Simulation summary

## pyrophanite (manganese titanate), under biaxial strain of -4.5% in the (0001) plane
rigid-ion Morse (force field) results
ΔE vs. the undeformed cell: 55.86 meV per atom
average in-plane stress (tensile positive): -18.76 GPa

## B3P2As (I-4m2), -1% uniaxial deformation along [100]
MACE-MPA-0+D3(BJ) (machine-learned potential) results
ΔE vs. the undeformed cell: 0.913 meV per atom
longitudinal stress in uniaxial tension (+) or compression (−): -2.430 GPa

## Cu4InGa3O8 (C2/m), +1.6% biaxial strain in the (001) plane
MACE-MPA-0 (machine-learned potential) results
ΔE vs. the undeformed cell: 4.003 meV per atom
average in-plane stress (tensile positive): 3.281 GPa

## ordered Mg0.5Zn0.5O (P3m1), under uniaxial strain of +3% in the [0001] direction, other dimensions fixed
PET-MAD-S 1.6 (machine-learned potential) results
ΔE vs. the undeformed cell: 5.970 meV per atom
longitudinal stress in uniaxial tension (+) or compression (−): 5.381 GPa

## NaCl-type lanthanum arsenide, +0.5% uniaxial deformation along [111]
revPBE+D3(BJ) results
ΔE vs. the undeformed cell: 0.183 meV per atom
longitudinal stress in uniaxial tension (+) or compression (−): 0.397 GPa

## tetragonal BaTiO3 (P4mm), +2% biaxial strain in the (001) plane, other dimensions held
DFT (PBEsol) results
ΔE vs. the undeformed cell: 11.65 meV per atom
average in-plane stress (tensile positive): 7.390 GPa

## Na4MgAu (I422), +3% biaxial strain in (110), no Poisson relaxation
MACE-MPA-0 (machine-learned potential) results
ΔE vs. the undeformed cell: 6.629 meV per atom
average in-plane stress (tensile positive): 1.143 GPa

## Ta3Nb4Ru7 (P4mm), under biaxial strain of +0.75% in the (001) plane
PET-OMat-S (machine-learned potential) results
ΔE vs. the undeformed cell: 1.394 meV per atom
average in-plane stress (tensile positive): 1.829 GPa

## ordered In0.5Al0.5P0.5As0.5 (R3m), +2.25% shear, axes [1-100] and [0001]
MACE-MPA-0 (machine-learned potential) results
ΔE vs. the undeformed cell: 0.947 meV per atom
shearing stress: 0.541 GPa

## Si2GeSn (Cm), -1% biaxial strain in the (001) plane
GFN1-xTB (tight binding) results
ΔE vs. the undeformed cell: 2.308 meV per atom
average in-plane stress (tensile positive): -1.416 GPa

## HfFe6Ga6 (Immm), under biaxial strain of -1.5% in the (001) plane
PET-OMat-S (machine-learned potential) results
ΔE vs. the undeformed cell: 5.460 meV per atom
average in-plane stress (tensile positive): -4.413 GPa

## Mo6PtAl (Pm-3), +3% uniaxial deformation along [110]
PET-OMat-S (machine-learned potential) results
ΔE vs. the undeformed cell: 8.848 meV per atom
longitudinal stress in uniaxial tension (+) or compression (−): 6.153 GPa

## GeSi9 (R3m), +0.8% uniaxial strain along [0001]
PET-OMAD-S (machine-learned potential) results
ΔE vs. the undeformed cell: 0.617 meV per atom
longitudinal stress in uniaxial tension (+) or compression (−): 1.204 GPa

## ordered Hf0.5Zr0.5O2 (Pmmn), +6.75% shear, axes [100] and [001]
PET-MAD-S 1.6 (machine-learned potential) results
ΔE vs. the undeformed cell: 3.524 meV per atom
shearing stress: 1.337 GPa

## emplectite CuBiS2, +3% uniaxial deformation along [100]
PET-OMAD-S (machine-learned potential) results
ΔE vs. the undeformed cell: 4.077 meV per atom
longitudinal stress in uniaxial tension (+) or compression (−): 1.974 GPa

## Ga6P3As2Sb (Cm), under biaxial strain of +2% in the (010) plane
BLYP+D3 results
ΔE vs. the undeformed cell: 8.134 meV per atom
average in-plane stress (tensile positive): 2.655 GPa